Simulation summary

Mg₃Ga (1 1 1) surface (Pm3̄m), 10.0 Å film by GGA-PBEsol (remark: doubtful) -> electronic DOS in a window of about ±0.2 eV centered on the Fermi energy 0.346 states/eV per atom
Rb₂ZnGe (Cmcm), neutral Li at an interstitial site, 32-atom cell by WC (remark: doubtful: the moment doesn't fit the electron count, so bands are partly filled on this k-mesh) -> theoretical HOMO-LUMO gap 0.000 eV